rev-vdW-DF2//r²SCAN+rVV10 gives the reaction [C4H12NSi]* + CoCp(CO)2 → [C4H12NSi]Co(C5H5)(CO)* + CO (CoCp(CO)2 = dicarbonyl(cyclopentadienyl)cobalt) at a full inhibitor layer of bis(dimethylamino)dimethylsilane (bound by SiMe2(NMe2)2 + H* → SiC4H12N* + C2H7N; 0.7 per nm²) on methylated amorphous SiO2 (a model of SiOCH), with 2.8 Si-CH3 and 1.4 OH per nm² (1.45 nm² cell) (remark: not checked against measurements; one patch of a glass that a learned potential made; the slab may have a lower form) a transition-state energy relative to the separated reactants of 1.31 eV, an activation energy Ea referenced to the adsorbed state of 1.82 eV, a reaction energy to the adsorbed products, relative to the separated reactants of 1.20 eV and an overall reaction energy, separated reactants to separated products of 1.21 eV.